Na3Sc2UTe6 [C2/m] by r²SCAN+rVV10 -> mean Bader charge (Na) 0.85 e, mean Bader charge (Sc) 1.71 e, mean Bader charge (U) 1.71 e, mean Bader charge (Te) -1.28 e
C13H12F3N5 [P-1] by r²SCAN+rVV10 -> mean Bader charge (C) 0.43 e, mean Bader charge (H) 0.07 e, mean Bader charge (N) -0.88 e, mean Bader charge (F) -0.68 e
Cs2Pu2F7 [Cmmm, #65] by r²SCAN+U -> mean Bader charge (Cs) 0.89 e, mean Bader charge (Pu) 2.04 e, mean Bader charge (F) -0.84 e
CaRhB [P4/nmm, #129] by r²SCAN+rVV10 -> mean Bader charge (Ca) 1.11 e, mean Bader charge (Rh) -0.57 e, mean Bader charge (B) -0.54 e
C32H22F2N6NiS4 [P-1] by r²SCAN+rVV10 -> mean Bader charge (Ni) 0.56 e, mean Bader charge (C) 0.21 e, mean Bader charge (N) -1.31 e, mean Bader charge (H) 0.11 e, mean Bader charge (S) -0.08 e, mean Bader charge (F) -0.69 e
ZrCu2Al2 [I4/mmm, #139] by DFT (r2SCAN) -> mean Bader charge (Zr) 1.61 e, mean Bader charge (Cu) -2.21 e, mean Bader charge (Al) 1.40 e
La3CO2 [Fddd, #70] by DFT (r2SCAN) -> mean Bader charge (La) 1.66 e, mean Bader charge (C) -2.05 e, mean Bader charge (O) -1.46 e
Cr8Ir [I4/mmm] by DFT (r2SCAN) -> mean Bader charge (Cr) 0.20 e, mean Bader charge (Ir) -1.56 e
CaAg2 [Cmcm, #63] by DFT (r2SCAN) -> mean Bader charge (Ca) 1.38 e, mean Bader charge (Ag) -0.69 e
C5H9FN2O3 [P212121, #19] by r²SCAN+rVV10 -> mean Bader charge (C) 0.83 e, mean Bader charge (H) 0.32 e, mean Bader charge (O) -1.28 e, mean Bader charge (N) -1.27 e, mean Bader charge (F) -0.68 e
MnF5 [Pbcm, #57] by r²SCAN+U+rVV10 -> mean Bader charge (Mn) 2.35 e, mean Bader charge (F) -0.47 e
Na2SrI2Br2 [C2/m] by r²SCAN+rVV10 -> mean Bader charge (Na) 0.87 e, mean Bader charge (Sr) 1.58 e, mean Bader charge (I) -0.81 e, mean Bader charge (Br) -0.84 e
La5Pt2Al3 [Cmcm, #63] by DFT (r2SCAN) -> mean Bader charge (La) 1.06 e, mean Bader charge (Pt) -2.55 e, mean Bader charge (Al) -0.07 e
AgAu7Zn2 [I4/mmm, #139] by DFT (r2SCAN) -> mean Bader charge (Ag) 0.29 e, mean Bader charge (Au) -0.23 e, mean Bader charge (Zn) 0.66 e
La6SbP2Te3 [C2/m, #12] by r²SCAN+rVV10 -> mean Bader charge (La) 1.58 e, mean Bader charge (Sb) -1.65 e, mean Bader charge (P) -1.90 e, mean Bader charge (Te) -1.35 e
V3W2Cr [Cmmm, #65] by DFT (r2SCAN) -> mean Bader charge (V) 0.66 e, mean Bader charge (W) -0.91 e, mean Bader charge (Cr) -0.15 e